DFT results

Calculations on YCuOS [P4/nmm, no. 129] with r²SCAN (remark: without LO-TO splitting) yield a highest zone-center phonon of 554 cm-1.
With DD-RSH-CAM, we obtain for LuRhH6 [R-3m] a theoretical band gap of 1.7 eV.
Calculations on In2SbTe [P4/mmm] with PBEsol (remark: without LO-TO splitting) yield a highest zone-center phonon of 139 cm-1.
Calculations on Mg₂PbGeP₄ [I-4, no. 82] with r²SCAN (remark: without LO-TO splitting) yield a highest zone-center phonon of 379 cm-1.
With PBEsol, we obtain for In₃GaP₂Sb₂ [Cm, no. 8] (under 2 GPa) a lowest optical phonon at the zone centre (negative if imaginary) of 27.53 cm⁻¹.
Calculations on Pt₂AgZn [P4/mmm, no. 123] with HSE06 yield a lowest optical phonon at the zone centre (negative if imaginary) of 73.71 cm⁻¹.
Calculations on W₃MoRu₂ [Cmmm, no. 65] (at the lattice parameters of Nb₃MoRu₂) with r²SCAN+SOC yield a density of states within about 0.2 eV of the Fermi level of 0.899 states/eV per atom.
Calculations on Cs₃Au₂I [Immm, no. 71] (uniaxial [001] strain of -2%) with r²SCAN yield a volume of 52 Å³/atom.
With HSE06, we obtain for silver aluminum selenide (AgAlSe₂) [R-3m, no. 166] a formation energy of -0.6 eV/atom.
Calculations on CdInSbS [R3m, no. 160] with r²SCAN yield a volume of 30 Å³/atom.
With SOGGA, we obtain for Ca₆Mg₂N [Fm-3m, no. 225] a volume of 30 Å³/atom.
Calculations on SrCd₃C₄N₈ [R-3m, no. 166] with PET-OMAD-S (machine-learned potential) yield a formation energy of -0.2 eV/atom.